First-principles data

[DFT (r2SCAN)] La3NOS2 (C2/m), Cl-on-S substitution (6-fold site), 1 in 8: ΔE_sub = 0.56 eV
[DFT-PBEsol] VIr8 (I4/mmm): E_form = -0.21 eV/atom
[v2-sregTM] Zr3Pd2Al (P4/mmm): D(E) averaged from about 0.2 eV below to about 0.2 eV above EF = 0.844 states/eV per atom
[SevenNet-l3i5 (machine-learned potential)] Hf2Zr4Pt3AuNi2Al6 (Cm): cell volume per atom = 17.5 Å3/atom
[DFT-PBEsol] Ni5Al (P-62m), Sn-on-Al substitution, 1 in 6: D(E) averaged from about 0.4 eV below to about 0.4 eV above EF = 1.423 states/eV per atom, near-EF spin polarization = -17.66 %, total spin moment per cell = 5.107 μ_B, maximum local spin moment = 0.221 μ_B
[r²SCAN+SOC] VMo8 (I4/mmm), neutral Mo monovacancy (next to 6 Mo and 2 V), 27-atom cell: D(E) averaged from about 0.4 eV below to about 0.4 eV above EF = 0.700 states/eV per atom
[DFT-PBEsol] WP2 (Cmc21), Mn substituting for W, 1 in 12: lattice constant a = 3.130 angstrom, lattice parameter b = 11.10 angstrom, lattice constant c = 4.943 angstrom, doped-site bond distance d_avg, averaged over the 7 nearest neighbours = 2.411 angstrom, relative variation of the volume per atom = -1.096 %
[DFT (r2SCAN)] Sr2HfTe4 (Pbam), neutral Te vacancy (5-fold site), 28-atom cell: maximum host-atom displacement = 0.142 angstrom
[PET-OMAD-S (machine-learned potential)] Ru4Rh5 (I4/mmm): Voigt–Reuss–Hill shear modulus = 191.8 GPa, Young's modulus E in the Hill approximation = 471.9 GPa, stiffness matrix element C11 = 558.6 GPa, stiffness matrix element C12 = 131.6 GPa, stiffness matrix element C13 = 184.7 GPa, stiffness matrix element C33 = 503.8 GPa
[DFT-PBEsol] Cr5Ir(1 1 0) (P4/mmm), 4.0 Å film (remark: doubtful): mean nearest-neighbour distance = 2.376 angstrom, distance between the top and bottom atomic planes of the slab = 1.996 angstrom, min. internuclear distance = 2.346 angstrom
[DFT-PBEsol] PdAuSb2, (10-10) film, about 15 Å thick, with Sn for the outermost Sb: mean nearest-neighbour distance = 2.726 angstrom, thickness excluding van der Waals radii = 13.03 angstrom, substituent–host NN distance in the slab = 2.716 angstrom
[r²SCAN+D3(BJ)] NbReS4 (P-1), Ta-on-Nb substitution, 1 in 6: doped-site bond distance d_avg, averaged over the 8 nearest neighbours = 2.579 angstrom
[DFT-PBEsol] TbSeO3Cl (Pnma), (010) surface, 3.5 Å film: mean nearest-neighbour distance = 1.969 angstrom, distance between the top and bottom atomic planes of the slab = 2.566 angstrom, min. internuclear distance = 1.712 angstrom
[MACE-MPA-0 (machine-learned potential)] Zr2VC (P63/mmc) (remark: without LO-TO splitting): top zone-centre optical mode = 522 1/cm
[SevenNet-0 (machine-learned potential)] SrPt2CuGa(1 0 0) (I-4m2), 8.3 Å film: surface energy = 0.90 J m-2
[PBEsol+DMFT] Ba3Fe2InO9 (P-3m1): long-time d-shell moment in the paramagnet (maximum over sites) = 3.427 μ_B, maximum equal-time d-shell moment = 3.632 μ_B